Computed values

Hf₃Ru₂Ni in P4/mmm | r2SCAN meta-GGA | average volume per atom: 16.5 Å³ per atom
NiVF₆ in R3̄ | DFT (PBEsol) (remark: not the ground state) | average volume per atom: 12.0 Å³ per atom
MgPtAl₅ in P4/mmm | MACE-MPA-0 (machine-learned potential) | average volume per atom: 17.5 Å³ per atom
MgCd₃Te₂SSe in Pm | DFT-LDA | average volume per atom: 29.0 Å³ per atom
AlB₃P₂Sb₂ in Cmm2 | DFT-LDA | average volume per atom: 16.4 Å³ per atom
NbRuSi in P6̄m2 | rev-vdW-DF2 | average volume per atom: 15.0 Å³ per atom
NbMo₂RuN₄ in P3m1 | PET-MAD-S 1.6 (machine-learned potential) | average volume per atom: 10.2 Å³ per atom
CsRbCaCl₄ in I4mm, biaxial ε_∥ = +2.4%, (001) plane | PET-OMat-S (machine-learned potential) | average volume per atom: 37.1 Å³ per atom
LaYRhNi in Amm2 | r2SCAN meta-GGA | average volume per atom: 21.8 Å³ per atom
CrRh₄ in I4/m, +0.5% axial strain in the [100] direction | r2SCAN meta-GGA | average volume per atom: 13.7 Å³ per atom
Ta₅Ru in Cmmm | PET-OMat-S (machine-learned potential) | average volume per atom: 17.4 Å³ per atom
BaSr₂Mn₂O₈ in R3m | r2SCAN+rVV10 | average volume per atom: 14.2 Å³ per atom